Computed values

With CCSD(T)//ωB97X-D3(BJ), we obtain for the gas-phase dissociative ionization e⁻ + GeCl3(O2CH) → GeCl2(O2CH) + Cl⁺ + 2 e⁻ (remark: not checked against measurements) a reaction threshold energy from thermochemistry at 0 K of 16.76 eV.